Calculated properties

Calculations on the (010) surface of RuCoNi in Pmm2 (8.9 Å film) with r²SCAN yield a density of states within about 0.2 eV of the Fermi level of 1.172 states/eV per atom, a spin polarisation near the Fermi level of -28.51 % and a largest spin moment on one atom of 2.010 μB.

Calculations on Na_Mg (site 1 of 3) in wadsleyite (dimagnesium silicate) (1 of 8 replaced) with LDA yield a net spin moment of the cell of 1 μB and a largest spin moment on one atom of 0.196 μB.

Calculations on Sb_Al in Rh2O3(II)-type aluminium oxide (1 of 16 replaced) with HSE06 yield a lattice constant a of 7.074 Å, a lattice constant b of 4.855 Å, a lattice constant c of 5.026 Å, a mean distance from the doped site to its 6 nearest neighbours of 2.200 Å and a change in volume per atom of 4.308 %.

With PBEsol, we obtain for a neutral In vacancy (site 2 of 4) in ZnIn5Te8 in C2 (28-atom cell) a density of states within about 0.4 eV of the Fermi level of 0.260 states/eV per atom.

Calculations on a neutral Y vacancy (20-fold site) in YRh2Pt in C2/m (36-atom cell) with PBEsol yield a density of states within about 0.4 eV of the Fermi level of 0.792 states/eV per atom.

With r²SCAN, we obtain for Ni2RhSc4 in R-3m a formation energy of -0.57 eV/atom.

With HLE17, we obtain for the (110) surface of Nb3V in Fm-3m (6.8 Å film) a density of states within about 0.2 eV of the Fermi level of 1.593 states/eV per atom.

Calculations on Zn4AsP7 in P1 with PBEsol yield a volume of 19.8 Å³/atom.

Calculations on a (010)-oriented surface of GaNiV4 in Cmmm (12.4-Å-thick slab) with PBEsol yield a surface energy of 3.54 J/m2.

With B3LYP, we obtain for InRb2Br5 in P4/mmm a computed band gap of 3.09 eV.

Calculations on a 2D sheet of Sn7MgO8 in Amm2 (1 monolayer) with rev-vdW-DF2 yield a formation energy of -1.49 eV/atom.

With PET-OMAD-S+D3(BJ) (machine-learned potential), we obtain for InAl2Sb3 in Cmc2_1 a shear modulus (Hill average) of 23.19 GPa, a Young's modulus (Hill average) of 60.64 GPa, an energy of mixing from InSb and AlSb in the P63mc structure of -0.748 meV/atom, a Poisson's ratio (Hill average) of 0.307, a Vickers hardness (empirical estimate) of 3.502 GPa and a longitudinal speed of sound in a polycrystal of 4.094 km/s.